First-principles data

Crystal; Space group; Method; Mean distance from the Ta site to its 12 nearest neighbours [Å]
Ta3NbAl4; Pm; r²SCAN; 2.873